1. Al1 Ni1 (Pm-3m), freestanding [110]-oriented nanowire, 1.94 nm in diameter,, longitudinal transport at 300 K, one 102-atom Al51Ni51 unit per period: RPBE on rescaled r2SCAN geometries (remark: not checked against measurements) G_ball 22.3 G₀, ballistic Landauer conductance per cross-sectional area G/A 0.563 ×10¹⁵ S/m², ballistic conductance per unit area normalised by its bulk value 0.564, bulk-normalized conductivity (CRTA, same τ as bulk) 0.333
2. reaction Al(CH3CH(CH2)CH3)2Cl* → Al(CH3CH(CH2)CH3)2* + Cl* on Al/Cu-terminated θ-CuAl2(101): optB88-vdW//rev-vdW-DF2 (remark: this method puts whole depositions too far uphill) energy of reaction with all species adsorbed separately 0.04 eV
3. GaAs (F-43m), interstitial Zn at the Ga core of the Frank partial of vacancy type, Burgers vector 1/3⟨111⟩, line along ⟨110⟩, fault plane (111), lowest core structure found, one defect per 16.0 Å of line: r2SCAN meta-GGA (remark: this method missed its lab check in Si) dislocation binding energy for a Fermi level 0.09 eV above the valence band maximum, positive if attractive 0.75 eV, dislocation binding energy for a Fermi level 0.85 eV above the valence band maximum, positive if attractive 1.62 eV
4. 4H-SiC (P63mc), F on C's site next to vanadium (V, which isn't a vacancy) on Si's site, in its lowest form at each charge: r2SCAN meta-GGA (remark: not checked against measurements) P_min (q = -1, EF at VBM), lowest principal value of the elastic dipole tensor Pij (P > 0 for expansion) -1.5 eV, middle of the three eigenvalues of the elastic dipole P, charge state q = -1, Fermi level pinned at the VBM, P > 0 for expansion 6.4 eV, elastic dipole tensor, max. principal value (q = -1, EF at VBM, > 0 for expansion) 36.6 eV
5. ZrO2 in the tetragonal P42/nmc phase with 6.25% tin substitution on the cation sublattice, in-plane lattice fixed to the polar phase's (001) plane at 0% biaxial strain, most stable orientation of this phase, one Zr30Sn2O64 special quasirandom structure: HSE06 on r2SCAN+rVV10 geometries (remark: not checked against measurements) energy of the highest filled state with respect to the polar Pca2_1 film's, with the anions as the alignment reference -0.14 eV, CBM position referenced to the CBM of the polar Pca21 film, using anion alignment 0.26 eV
6. the first intermediate in the aqueous cleavage of the Si-N bond of Si(OH)2F-NHSiH3 (a cluster model of silicon nitride) by water (helped by NH3), 3 further explicit waters, etchant at 1 mol/L, associative path; at this point: adduct: ωB97M-V/SMD//B3LYP-D4 Si-N WBO (bond to leaving group) 0.75, IAO atomic charge at the Si centre 1.86 e, q_IAO(leaving N) -1.19 e
7. SiHI2/C54-TiSi2(111) (Si-terminated, Si precoverage 8.8 nm⁻²), 1.36 nm² surface supercell: optB88-vdW//rev-vdW-DF2 (remark: the same calculation in rev-vdW-DF2 missed its lab check on clean surfaces) formation energy relative to HI(g), SiH4(g) and H2(g) -2.40 eV, adsorption energy penalty vs. the clean surface (positive = weaker binding) 0.09 eV
8. gas-phase ion-pair formation e⁻ + Mn(OH)(hfac) → Mn(hfac)⁺ + OH⁻ + e⁻, hfac: hexafluoroacetylacetonato: PBE0-D3(BJ)//ωB97X-D3(BJ) (remark: not checked against measurements) Eth (thermochemical, 0 K) 9.71 eV
9. θ-Al2O3, gallium-magnesium pair (Ga_Al–Mg_Al), charge 0, spin 1/2, on the Al site with 4 O at a mean 1.77 Å and the Al site with 6 O at a mean 1.93 Å, about C1 symmetry, nucleus: O with 3 Al at 1.77 to 1.87 Å, 2.65 Å from the atom with the most spin: HSE06 hybrid DFT (remark: HSE06, which gave the structure, may spread the hole too far) isotropic ¹⁷O hyperfine constant A_iso -9.02 MHz, axial component of the ¹⁷O hyperfine tensor, (A∥ − A_iso)/2 -9.03 MHz, ¹⁷O quadrupolar coupling constant CQ 3.83 MHz, asymmetry parameter of the electric-field-gradient (EFG) tensor 0.40, atomic spin population (Voronoi partitioning) 0.049 electrons, net s-electron spin within the atom's projector augmented-wave sphere 0.002 electrons
10. low quartz (SiO2), gallium-zirconium pair (Ga_Si–Zr_Si), N↑ − N↓ equivalent to 2 μB at q = +1 and 1 μB at q = 0, higher-lying local minimum at q = 0: HSE06 hybrid DFT (remark: it has rearranged away from the named sites; the same atoms are lower as another defect; such energies were too low in their lab check) classical (Franck-Condon) emission energy for radiative electron capture at charge +1 4.59 eV, vertical optical transition energy for hole ionization at q = +1 3.23 eV
11. the gas-phase dissociative ionization e⁻ + MoCpBr2 → MoCpBr⁺ + Br + 2 e⁻: CCSD(T)//ωB97X-D3(BJ) (remark: not checked against measurements) Eth (thermochemical, 0 K) 9.89 eV
12. C (Fd-3m), boron-silicon pair (B_C–Si_C), charge 0, spin 1/2, about C3v symmetry, nucleus: C with 3 C at 1.52 to 1.53 Å and 1 Si at 1.73 Å, 2.9 Å from the atom with the most spin, mean of 3 alike: DD-PBE0 on HSE06 geometries ¹³C isotropic hyperfine parameter a_iso 5.65 MHz, b(¹³C) (where A∥ = a + 2b) 3.41 MHz, atomic spin population (Voronoi partitioning) 0.023 electrons
13. V_O–2H complex near the a-SiO2/monolayer MoS2 interface, z = 1.8 Å into amorphous SiO2, with z = 0 at interface 1: r2SCAN+rVV10 (remark: one site in one model; includes a wider rearrangement of the stack; not checked against measurements) binding energy (positive if bound) relative to 2 free H atoms (Fermi level at the VBM of monolayer MoS2) 5.95 eV
14. non-crystalline Ga-Zn oxide of metal composition Ga:Zn = 1:1, Zn atom (bonded to 5 O; to 6 O without the defect; 3.68 Å from the defect) at interstitial H (charge -1; as H on metal; nearest metals Zn at 1.7 Å, Zn at 1.7 Å, Ga at 2.6 Å, Ga at 3.0 Å and Zn at 3.4 Å): r2SCAN meta-GGA (remark: not checked against measurements; a learned potential made the glass; the structure isn't a minimum in HSE06; usually not the lowest form at this charge; without the cell's charged background, about 0.2 eV higher per unit of positive charge; with the core hole its sign may differ) initial-state zinc 1s core-electron binding energy minus its mean value in the film without defects -0.07 eV, initial-state Zn 1s core-level binding energy shift relative to the same atom in the defect-free structure 0.10 eV
15. β-Si3N4(0001) with NH2 and NH coverages of 6.0 and 6.0 nm⁻², band of the bend of NH bonded to two Si (the higher in wavenumber of 2 such; 3 modes per cell) at the reacting site before the step N-H* + HfI4 → N-HfI3* + HI, 1.5 nm² supercell: r2SCAN+rVV10 (remark: such values missed their lab check in r2SCAN+rVV10) position of the band's lowest-lying mode in the harmonic approximation 1212 1/cm, harmonic wavenumber of the highest mode in the band 1232 1/cm, harmonic vibrational frequency for an electric field normal to the surface 1231 1/cm, harmonic wavenumber ν̃ probed by an in-plane electric field 1218 1/cm
16. In-Ga-Zn oxide (amorphous, 2:1:2 metal atomic ratio), In atom (bonded to 5 O; 3.28 Å from the defect) at interstitial H (charge +1; as a hydroxyl; nearest metals In at 2.6 Å, Zn at 2.7 Å, In at 2.7 Å, Ga at 2.7 Å and In at 3.0 Å): HSE06 on r2SCAN geometries (remark: such values missed their lab check, which had only other elements; a learned potential made the glass) indium-115 quadrupolar coupling C_Q -177 MHz
17. interstitial oxygen near the Si2N2O/Si(001) heterointerface, in a-Si2N2O, 2.6 Å from interface 2, bonded to 3 Si when q = 0 and to 3 Si when q = -2, EF − E_VBM(Si) = 0, O2 molecular reference: HISS (remark: one site in one model; not checked against measurements) E_f (q = 0) -3.15 eV, E_f (q = -2) 1.11 eV
18. non-crystalline In-Zn oxide of metal composition In:Zn = 5:1, O atom (neighbours In at 2.07 Å (which has 5 O), In at 2.07 Å (5 O), In at 2.14 Å (5 O)), defect-free, melt-quenched sample 2, broadened by 1 eV, energy scale aligned to the experimental peak of ZnO: r2SCAN with half a core hole (remark: such values missed their lab check; a learned potential made the glass) E_onset (O K-edge, σ = 0.25 Mb) 531.31 eV, O K-edge absorption centroid position in the 528–548 eV window 538.32 eV, O K-edge XANES peak energy (peak 1 of 3) 533.5 eV, energy position of oxygen K-edge XANES peak 2 of 3 537.9 eV, energy of the 3rd of 3 absorption maxima at the oxygen K edge 542.9 eV
19. C1 Ta1 (Fm-3m), interstitial antimony diffusion: PBEsol on r2SCAN geometries (remark: not checked against measurements) Em (3D) 4.44 eV, solution energy at the highest saddle point, relative to bulk Sb 17.42 eV, energy cost of the true interstitial over the most stable form, where it replaces a host atom on its site 3.41 eV, migration barrier for purely interstitial diffusion, without occupying a host lattice site 1.23 eV
20. reaction Ir(C2H4)2(Cp)* → Ir(C2H4)(Cp)* + C2H4* on Ir(211) precovered with 4.4 CO per nm², 1.82 nm² surface supercell: harmonic transition-state theory on r2SCAN+rVV10//rev-vdW-DF2 (remark: the same calculation in rev-vdW-DF2 missed its lab check on clean surfaces' barriers; an adsorbate's ring lies on the surface, and has nearly left its metal; the barrier may be far too high, as the path may not begin at the reactant's lowest pose) log10(kf/s⁻¹) at 200 °C 0.4, log10(kf/s⁻¹) at 300 °C 2.4, log10(kf/s⁻¹) at 400 °C 3.8, log10 of the reverse rate constant in s⁻¹ at 300 °C, per site at unit coverages -7.0
21. La2Si2O7 glass, one N2 molecule, at one cell's bottleneck, in a ring of 2 La, 3 Si and 5 O atoms, centred 0.7 Å from the nearest atom of the undisturbed glass, closest contact N to O 2.47 Å: PBE0-D3(BJ) on r2SCAN+rVV10 geometries (remark: not checked against measurements; a learned potential made the glass; bonds of the glass change; a lower site may be missing) percolation barrier for diffusion through the glass, measured from the deepest site 2.29 eV
22. bare MgO(100) slab, one impact of a neutral 35 eV Ar atom, incident along the normal, aimed at a point 0.1 Å from the middle of the widest gap between the top atoms, on a line that passes 1.40 Å from O at the top and 1.45 Å from Mg at the top, slab at 0 K: r2SCAN molecular dynamics (remark: not checked against measurements; one trajectory, not a mean) N_broken (slab bonds, final) 0.00
23. bulk AlSb (F-43m) in which Se substitutes for 6.25% of the Sb (N_Se = 1.1×10²¹ cm⁻³), periodically arranged neutral impurities, cell dimensions from r2SCAN+rVV10 for the undoped crystal, no spin-orbit interaction: HSE06 on r2SCAN geometries (remark: not checked against measurements; its carriers are neither clearly free nor bound) L-valley energy relative to the conduction band minimum in the undoped host 0.191 eV, energy of the Γ valley above the CBM (undoped) 0.524 eV
24. amorphous In-Ga-Zn oxide (In:Ga:Zn = 1:3:6), Ga atom (bonded to 4 O; 3.09 Å from the defect) at an O vacancy with one H 3.7 Å away (charge -1; as H on metal; the missing O was bonded to 1 Ga and 3 Zn; the metals nearest to the vacant site are Ga at 1.3 Å, Ga at 1.7 Å, Zn at 2.3 Å, Zn at 3.3 Å and Zn at 3.4 Å): r2SCAN meta-GGA (remark: not checked against measurements; a learned potential made the glass; metals trap two of the electrons, and in HSE06 such forms are almost never as stable as charge +1; without the cell's charged background, about 0.2 eV higher per unit of positive charge; with the core hole its sign may differ) initial-state gallium 1s core-electron binding energy minus its mean value in the film without defects 0.32 eV, initial-state Ga 1s core-level binding energy shift relative to the same atom in the defect-free structure 0.12 eV